According to r2SCAN+rVV10, NO/m-HfO2(-111) (clean surface) (coverage 0.76 per nm², intact) has a shortest bond from adsorbate N to surface Hf of 2.46 Å and a largest change in N-O bond length on adsorption of -0.004 Å.